Calculated properties

Formula  Symmetry  Case  Theory  Remark  Result
Zr$_{3}$TiAs$_{4}$  No. 156  neutral vacant Zr site (VZr) (site 3 of 3), 32-atom cell  r2SCAN  -  density of states within about 0.4 eV of the Fermi energy 0.428 states/eV per atom
ZrTi$_{5}$Fe$_{4}$Cu$_{2}$  No. 139  -  MS2  -  density of states within about 0.4 eV of the Fermi energy 0.656 states/eV per atom
ScNi$_{8}$Au$_{3}$  No. 160  -  HISS  -  density of states within about 0.4 eV of the Fermi energy 0.463 states/eV per atom
TiTa$_{2}$Nb$_{3}$C$_{3}$  No. 146  -  HSEsol  -  density of states within about 0.4 eV of the Fermi energy 0.401 states/eV per atom
Sr$_{3}$Cu$_{2}$AgZn$_{3}$  No. 190  -  r2SCAN+D3(BJ)  -  density of states within about 0.4 eV of the Fermi energy 0.563 states/eV per atom
V$_{12}$SnGe$_{3}$  No. 47  As replacing Ge (As$_{\mathrm{Ge}}$) (site 2 of 2), 1 in 6  HSE06  -  density of states within about 0.4 eV of the Fermi energy 0.796 states/eV per atom
gamma-CuTi-type TiAg  -  Fe replacing Ag (FeAg), 1 in 16  PBEsol  -  density of states within about 0.4 eV of the Fermi energy 0.633 states/eV per atom; near-E$_{F}$ spin polarization -4.18 %; total spin magnetic moment of the cell 1.193 μB; largest on-site spin moment 1.157 μB
YB$_{4}$  No. 127  Lu replacing Y (LuY), 1 in 8  LDA  -  density of states within about 0.4 eV of the Fermi energy 0.117 states/eV per atom
Zr$_{4}$NiS$_{8}$  No. 12  -  PBEsol  -  density of states within about 0.4 eV of the Fermi energy 0.337 states/eV per atom; Hill shear modulus 40.46 GPa; E$_{VRH}$ 101.2 GPa; ν (Hill average) 0.251; polycrystalline P-wave velocity 5.181 km s⁻¹; speed of sound (shear waves, polycrystal) 2.989 km s⁻¹
Hf$_{3}$ZrIr$_{4}$Ni$_{4}$  No. 8  -  r2SCAN+rVV10  -  density of states within about 0.4 eV of the Fermi energy 0.679 states/eV per atom; energy of mixing ΔE$_{mix}$ (reference states: HfIrNi and ZrIrNi, both in space group Cmcm) 0.505 meV atom⁻¹
Hf$_{3}$Ta$_{4}$TiSi$_{4}$  No. 38  -  r2SCAN  -  density of states within about 0.4 eV of the Fermi energy 0.501 states/eV per atom; Hill shear modulus 130.5 GPa; E$_{VRH}$ 316.3 GPa; energy of mixing ΔE$_{mix}$ (reference states: TaTiSi and HfTaSi, both in space group P4/mbm) 5.690 meV atom⁻¹; ν (Hill average) 0.212; polycrystalline P-wave velocity 5.521 km s⁻¹
RbO$_{8}$  No. 12  neutral vacant Rb site (VRb), 36-atom cell  r2SCAN-L  doubtful: the average over energy may be far from the value at the Fermi level itself, and can even change the other way  density of states within about 0.4 eV of the Fermi energy 0.343 states/eV per atom
FePt$_{6}$Pd  No. 123  neutral vacant Pd site (VPd), 32-atom cell  r2SCAN  -  density of states within about 0.4 eV of the Fermi energy 0.930 states/eV per atom; near-E$_{F}$ spin polarization -7.49 %; largest on-site spin moment 3.535 μB
HfPdCu  P4/nmm  Ni substituting for Pd, 1 in 8  HSE06  -  density of states within about 0.4 eV of the Fermi energy 0.264 states/eV per atom
CuGaSn$_{2}$O$_{6}$  No. 146  neutral Cu on the Ga site (CuGa), 40-atom cell  TM  doubtful: a missing or small moment may come from starting with too little spin, or none  density of states within about 0.4 eV of the Fermi energy 0.684 states/eV per atom
TaNbMoCr  F-43m  -  r2SCAN+SOC  -  density of states within about 0.4 eV of the Fermi energy 0.921 states/eV per atom
Fe$_{12}$PtPd$_{3}$  No. 229  neutral vacant Fe site (VFe), 32-atom cell  MS-B86bl  -  density of states within about 0.4 eV of the Fermi energy 0.872 states/eV per atom; near-E$_{F}$ spin polarization -64.28 %; total spin magnetic moment of the cell 68.12 μB; largest on-site spin moment 2.900 μB
NP-LaPdSn  -  Ba replacing La (BaLa), 1 in 8  HSE06  -  density of states within about 0.4 eV of the Fermi energy 0.558 states/eV per atom
YScTe  P4/nmm  neutral Sc-on-Y antisite, 24-atom cell  PBEsol  -  density of states within about 0.4 eV of the Fermi energy 0.852 states/eV per atom
Ca$_{4}$LaY$_{3}$Te$_{7}$S  No. 1  close pair  PBEsol  -  density of states within about 0.4 eV of the Fermi energy 0.412 states/eV per atom; energy change ΔE on forming the pair from isolated defects -0.119 eV
RuIr$_{3}$  No. 139  Co replacing Ru (CoRu), 1 in 8  HISS  -  density of states within about 0.4 eV of the Fermi energy 0.547 states/eV per atom; near-E$_{F}$ spin polarization -3.56 %; largest on-site spin moment 2.468 μB
LaY$_{5}$Sb$_{3}$As$_{3}$  No. 8  -  MS-PBEl  -  density of states within about 0.4 eV of the Fermi energy 0.139 states/eV per atom
Pt$_{6}$NbAl$_{8}$  No. 8  close pair  HSE03  -  density of states within about 0.4 eV of the Fermi energy 0.263 states/eV per atom
TiNbCo$_{4}$  No. 12  -  SOGGA  -  density of states within about 0.4 eV of the Fermi energy 1.427 states/eV per atom
Sr3Cu4As4  P-3m1  Ba substituting for Sr (site 2 of 2), 1 in 9  r2SCAN+rVV10  -  density of states within about 0.4 eV of the Fermi energy 0.360 states/eV per atom
Sn$_{3}$Ge$_{7}$C$_{2}$  No. 8  -  r2SCAN+SOC  -  density of states within about 0.4 eV of the Fermi energy 0.145 states/eV per atom
Ru4Pt  P63/mmc  -  WC  -  density of states within about 0.4 eV of the Fermi energy 0.947 states/eV per atom
Si$_{6}$C$_{5}$Ge  No. 6  P replacing C (PC) (site 5 of 5), 10% P  HSE06  -  density of states within about 0.4 eV of the Fermi energy 0.098 states/eV per atom
Sc$_{3}$RuGa$_{2}$Al$_{3}$  No. 157  -  HSE06  -  density of states within about 0.4 eV of the Fermi energy 0.406 states/eV per atom
HfTi5N5  C2/m  Zr substituting for Ti (site 1 of 3), 6.67% Zr  OFR2  -  density of states within about 0.4 eV of the Fermi energy 0.468 states/eV per atom
AlB2-type YB$_{2}$  No. 191  Ti replacing Y (TiY), 1 in 8  r2SCAN  -  density of states within about 0.4 eV of the Fermi energy 0.296 states/eV per atom
In$_{2}$TaNbN$_{4}$  No. 187  C replacing N (CN) (next to 3 In and 3 Nb), 6.25% C  PBEsol  -  density of states within about 0.4 eV of the Fermi energy 0.163 states/eV per atom